Calculated properties

According to r²SCAN, the P(Te) defect in orthorhombic ScTeSe (space group Cmcm) (doped with 12.5% phosphorus) has a DOS near E_F (about ±0.4 eV) of 0.188 states/eV per atom.
At the DFT-LDA level, the S(O) defect (site 1 of 3) in monoclinic Ga2Al3O8 (space group C2/m) (1 of 16 replaced) shows a DOS near E_F (about ±0.4 eV) of 0.334 states/eV per atom.
According to GGA-PBEsol, the Al(Pt) defect in C15 PuPt2 (1 of 16 replaced) has a DOS near E_F (about ±0.4 eV) of 2.110 states/eV per atom, a spin polarization near the Fermi level of 82.74 %, a net spin magnetisation per cell of 42.62 μB and a highest spin magnetic moment among all atomic sites of 5.059 μB.
At the r2SCAN+rVV10 level, the neutral Ag(Co) defect in tetragonal Co2AgZn9 (space group P4/mmm) (simulation box of 48 atoms) shows a DOS near E_F (about ±0.4 eV) of 0.389 states/eV per atom.
At the GGA-PBEsol level, the neutral v(Pt) defect (site 1 of 2) in hexagonal NpPt3 (space group P63/mmc) (simulation box of 32 atoms) shows a DOS near E_F (about ±0.4 eV) of 1.982 states/eV per atom, a spin polarization near the Fermi level of 91.45 %, a net spin magnetisation per cell of 25.08 μB and a highest spin magnetic moment among all atomic sites of 3.001 μB.
At the HSE level, Ga4Al4N7As (space group Cm) shows a DOS near E_F (about ±0.4 eV) of 0.020 states/eV per atom.
At the r2SCAN+SOC level, a neutral B interstitial in MgY3Pd4 (space group P4/mmm) (32-atom cell) shows a DOS near E_F (about ±0.4 eV) of 0.488 states/eV per atom.
At the BEEF-vdW level, TiIrCo4 (space group F-43m) shows a DOS near E_F (about ±0.4 eV) of 1.218 states/eV per atom, a spin polarization near the Fermi level of -57.35 % and a highest spin magnetic moment among all atomic sites of 1.506 μB.
At the DFT-LDA level, hexagonal nickel selenide (space group P63/m) shows a DOS near E_F (about ±0.4 eV) of 0.685 states/eV per atom.
According to HSE12, the neutral v(Sc) defect (6-fold site) in hexagonal MgSc4C2S (space group P-6m2) (simulation box of 32 atoms) has a DOS near E_F (about ±0.4 eV) of 0.206 states/eV per atom.
At the r2SCAN+SOC level, the neutral Nb(Te) defect (site 2 of 3) in orthorhombic Nb4GaTe6Se2 (space group Imm2) (simulation box of 26 atoms) shows a DOS near E_F (about ±0.4 eV) of 0.465 states/eV per atom.
At the r2SCAN+SOC level, the Sb(Sn) defect in monoclinic GeSi5C5Sn (space group Pm) (1 of 4 replaced) shows a DOS near E_F (about ±0.4 eV) of 0.092 states/eV per atom.
According to GGA-PBEsol, the Zr(Ti) defect (14-fold site) in hexagonal Ti2Sn (space group P63/mmc) (1 of 24 replaced) has a DOS near E_F (about ±0.4 eV) of 0.895 states/eV per atom.
At the r2SCAN+SOC level, monoclinic Pt4Ag (space group C2/m) shows a DOS near E_F (about ±0.4 eV) of 1.070 states/eV per atom.
According to HSE, trigonal Ti3Fe8Al (space group P3m1) (remark: doubtful) has a DOS near E_F (about ±0.4 eV) of 0.356 states/eV per atom, a spin polarization near the Fermi level of -8.24 % and a highest spin magnetic moment among all atomic sites of 2.739 μB.
At the r2SCAN+D4+SOC level, the neutral v(Mg) defect in tetragonal MgLaGa2Al (space group I-4m2) (simulation box of 25 atoms) shows a DOS near E_F (about ±0.4 eV) of 0.369 states/eV per atom.
At the r2SCAN-L level, hexagonal Y3Au2Al3 (space group P-62m) shows a DOS near E_F (about ±0.4 eV) of 0.614 states/eV per atom.
According to optB88-vdW, trigonal TaNb2CN2 (space group P3m1) has a DOS near E_F (about ±0.4 eV) of 0.319 states/eV per atom.
At the r2SCAN+D3(BJ) level, hexagonal GaAl2C (space group P63/mmc) (remark: doubtful) shows a DOS near E_F (about ±0.4 eV) of 0.215 states/eV per atom.
At the AM05 level, Re substituting for Sc in rock-salt ScN (space group Fm-3m) (12.5% Re) shows a DOS near E_F (about ±0.4 eV) of 0.258 states/eV per atom.
At the r2SCAN+SOC level, trigonal Ta2W2Mo3P7 (space group P3m1) (remark: doubtful) shows a DOS near E_F (about ±0.4 eV) of 0.342 states/eV per atom.
At the HSE12 level, the Au(Ag) defect in orthorhombic LaRhAgGa2 (space group Cmme) (1 of 6 replaced) shows a DOS near E_F (about ±0.4 eV) of 0.390 states/eV per atom.
At the GGA-PBEsol level, the neutral v(Pd) defect in rhombohedral Pd3Te8 (space group R-3) (simulation box of 33 atoms) shows a DOS near E_F (about ±0.4 eV) of 0.508 states/eV per atom.
According to N12, P substituting for Se in NiCo2Se4 (space group I41/amd) (1 in 16) has a DOS near E_F (about ±0.4 eV) of 0.583 states/eV per atom.
At the WC level, trigonal GaAl2N2P (space group P3m1) shows a DOS near E_F (about ±0.4 eV) of 0.066 states/eV per atom.
At the HSE level, monoclinic CrMo2C2 (space group C2/m) shows a DOS near E_F (about ±0.4 eV) of 0.352 states/eV per atom, a spin polarization near the Fermi level of -14.55 % and a highest spin magnetic moment among all atomic sites of 2.380 μB.
According to r2SCAN+rVV10, orthorhombic RuNiGe4 (space group Fmmm) has a DOS near E_F (about ±0.4 eV) of 0.393 states/eV per atom.
According to r2SCAN+SOC, tetragonal Pd2AuAl (space group P4/mmm) has a DOS near E_F (about ±0.4 eV) of 0.309 states/eV per atom.
According to r2SCAN+D3(BJ), TaNb2MoS8 (space group P-6m2) (remark: doubtful: the run may have ended in a false, metastable or unconverged electronic or spin state) has a DOS near E_F (about ±0.4 eV) of 0.520 states/eV per atom and a highest spin magnetic moment among all atomic sites of 0.001 μB.
At the HSE level, the C(N) defect in monoclinic TaMoN (space group Cm) (1 of 12 replaced) shows a DOS near E_F (about ±0.4 eV) of 0.459 states/eV per atom.
According to HSE06+D3(BJ), the As(S) defect (next to 2 Mo and 1 V) in orthorhombic ZrMo2VS8 (space group Pmm2) (1 of 16 replaced) has a DOS near E_F (about ±0.4 eV) of 0.354 states/eV per atom.
According to HISS, the neutral C(N) defect (site 3 of 3) in tetragonal Hf4ZrC2N3 (space group I4mm) (simulation box of 50 atoms) has a DOS near E_F (about ±0.4 eV) of 0.192 states/eV per atom.